Computed values

With r2SCAN+rVV10, we obtain for amorphous P13Sb8S79 (remark: a learned potential made the glass) a density of 2.385 g/cm³, a Young's modulus of 11.227 GPa, a mean bond length of 2.187 Å and a formation energy of -0.090 eV/atom.

With r2SCAN+rVV10, we obtain for a-ZnO-In2O3 (molar ratio 75:25) (remark: a learned potential made the glass; this method failed its lab check; its conductivities tend to be low) a Allen-Feldman thermal conductivity (100 K) of 0.458 W/(m K), a Allen-Feldman thermal conductivity (150 K) of 0.585 W/(m K), a Allen-Feldman thermal conductivity (200 K) of 0.670 W/(m K), a Allen-Feldman thermal conductivity (250 K) of 0.727 W/(m K), a Allen-Feldman thermal conductivity (400 K) of 0.812 W/(m K) and a Allen-Feldman thermal conductivity (500 K) of 0.837 W/(m K).